Calculated properties

When the ordered Hf0.5Zr0.5S3(001) surface [#6] is calculated with r2SCAN+rVV10, the surface formation energy is 0.17 J m-2.
We ran r2SCAN on Cu6Be6Zn [I4/mmm] and found that its spin polarization of the current (negative for minority spin) is 0.00 %, its minimum directional plasma frequency is 7.77 eV, its largest principal value of the plasma frequency tensor is 8.59 eV, its ρλ is 7.8 10⁻¹⁶ Ω m², its resistivity times electron mean free path along the axis where the product is smallest is 7.2 10⁻¹⁶ Ω m² and its resistivity–mean free path product along the least favorable axis is 9.5 10⁻¹⁶ Ω m².
When GaAsSe4 [#82] (temperature: 900, bands: hse06, carriers: electrons, doping: 19) is calculated with phonons at Γ and the response to a field (r2SCAN+rVV10), the total (electronic + ionic) dielectric constant passed to AMSET is 11.1 and the effective polar optical phonon energy is 16 meV.
We ran Boltzmann equation in PET-MAD, on a structure that the potential relaxed and DFT didn't on Ba3SrAlAsO8 [Pc] (temperature: 300) and found that its ratio of coherences' conductivity κ_C to total lattice thermal conductivity at room temperature (Boltzmann equation, machine-learned force field) is 37.29 %, its 4ph share of the total scattering rate of heat-carrying phonons at room temperature (phonon BTE with an ML potential) is 12.1 %, its phonon MFP at 50% of cumulative κ_L at room temperature from the Boltzmann transport equation with an MLIP is 8.5 nm, its 300 K lattice thermal conductivity (LTC) along a from the Peierls–Boltzmann equation using a machine-learned potential is 0.91 W/m-K, its lattice thermal conductivity κ_b at room temperature from BTE calculations with an ML potential is 1.14 W/m-K and its lattice thermal conductivity along [001] at room temperature obtained by solving the BTE with MLIP force constants is 0.83 W/m-K.
We ran r2SCAN+rVV10 on lithium tetrathiophosphate [#31] and found that its mean atomic volume is 19.4 Å^3/atom.
When the rhombohedral CuLaO3(10-17) surface is calculated with r2SCAN (remark: may be polar), the surface formation energy is 1.40 J m-2.
We ran r2SCAN+rVV10, from the optical spectrum on dibarium nitride [#140] and found that its ω_p,intra is 1.86 eV.
When BiCuOSe [P4/nmm] (temperature: 600, bands: hse06, carriers: holes, doping: 19) is calculated with phonons at Γ and the response to a field (r2SCAN+rVV10), the total (electronic + ionic) dielectric constant passed to AMSET is 75.5 and the effective polar optical phonon energy is 29 meV.
When Cu2TiO4 [I41/amd] is calculated with r2SCAN+U, the maximum local moment m_max is 0.70 μB, the saturation magnetization is 0.00 T and the energy of the lowest non-ferromagnetic order relative to the ferromagnetic state is -6 meV per magnetic atom.
We ran HSE06 on Ag2Ti4O9 [P-3c1] and found that its ΔH_f is -2.51 eV per atom.
When K2ReN3 [Cmcm] is calculated with G0W0 with spin-orbit coupling, the calculated electronic band gap is 1.84 eV.
We ran r2SCAN on GeSi3 [Pna21] and found that its shear modulus is 66 GPa and its modulus of elasticity in tension is 159 GPa.
We ran r2SCAN+rVV10 on Nb2OTe4Cl10 [#2] and found that its calculated electronic band gap is 1.10 eV.
When the (100) surface of CdIn2PbP4 [I-4] is calculated with r2SCAN+rVV10, the ionization potential (IP) is 4.91 eV.
When tristrontium tungstate [#14] is calculated with r2SCAN+U, the K_0 is 101 GPa.
When FeRb2GeO4 [#82] is calculated with HSE06, the HSE06 frequency of the most intense IR mode is 708 cm⁻¹, the HSE06 integrated intensity of the strongest infrared band is 1419 km/mol per formula unit, the summed intensity of all IR-active modes per unit volume with the HSE06 hybrid functional is 31.33 km/mol per Å³, the strongest IR line intensity normalized to the sum of all IR intensities, calculated with HSE06 is 34 % and the ω_max(Γ) in HSE06 without LO-TO splitting is 790 cm⁻¹.